When a (11-20) slab of CdZnTe2 (R3m) (9.0 Å thick) is calculated with revPBE, the electron affinity is 3.6 eV.
When a (10-10) slab of wurtzite AlP (6.7 Å thick) is calculated with LDA, the electron affinity is 4.2 eV.
We ran PET-OMat-S (machine-learned potential) on RuIrNiCu (Pmm2) and found that its shear modulus (Hill average) is 110.2 GPa, its Young's modulus (Hill average) is 285.2 GPa, its Poisson's ratio (Hill average) is 0.293, its longitudinal speed of sound in a polycrystal is 5.311 km/s, its transverse speed of sound in a polycrystal is 2.872 km/s and its elastic Debye temperature is 406.8 K.
When a 2D sheet of MgZnBr4 (P2/m) (2L) is calculated with PBE+D4 (remark: doubtful), the mean electron mass is 0.35 electron masses.
We ran RPBE on a (100) slab of GeSiO4 (P2_1) (13.2 Å thick) and found that its ionization potential is 6.3 eV.
When neutral Vac_In (site 2 of 3) in In3GaN4 (P3m1) (supercell of 32 atoms) is calculated with r²SCANh, the computed widest gap near the Fermi level is 0.875 eV, the computed gap between filled and empty levels is 0.875 eV, the net spin moment of the cell is 3 μB and the largest spin moment on one atom is 0.579 μB.
When LiFeP (P4/nmm) is calculated with WC (remark: doubtful: it includes the strain energy of another functional's geometry), the energy of formation is -0.7 eV per atom.
When neutral Te_i in GeBi2Sb2Te7 (P-3m1) (36-atom host supercell, chemical potentials taken from the elemental phases) is calculated with PET-OMat-S (machine-learned potential) (remark: doubtful: it includes the strain energy of another functional's geometry), the defect formation energy is 1.7 eV.
When Si9C (R3m) is calculated with r²SCAN (remark: doubtful: it includes the strain energy of another functional's geometry), the energy of formation is 0.2 eV per atom.
When CoPtNi (P3m1) is calculated with PBEsol, the lattice constant a is 2.622 Å and the lattice constant c is 6.194 Å.
We ran r²SCAN on Sc2AlGaO6 (R3) (remark: doubtful: it includes the strain energy of another functional's geometry) and found that its energy of formation is -3.2 eV per atom.
We ran PBEsol on a neutral Si vacancy (site 1 of 2) in SnSi4Ge5 (Cm) (30-atom cell) and found that its mean outward shift of the defect site's first shell of neighbours is -0.530 Å and its largest shift of a host atom is 1.957 Å.
We ran LDA on neutral Vac_Mo in ZrMo2 Laves phase (supercell of 24 atoms) and found that its density of states within about 0.4 eV of the Fermi level is 0.877 states/eV per atom.
When NbAs (I41md) is calculated with LDA, the energy of formation is -0.8 eV per atom.
When a (11-20) slab of Si2GeSn (R3m) (H-terminated 6.1 Å slab) is calculated with LDA, the electron affinity is 3.4 eV.
We ran LDA on N_S (site 1 of 4) in WMo3S8 (Pmm2) (1 of 16 replaced) (remark: doubtful: it includes the strain energy of another functional's geometry) and found that its substitution energy is 1.2 eV.